## Fr5RbH2Cl4 [Cm], middle pair
HSE06 results
shortest Rb–Rb distance: 4.978 Å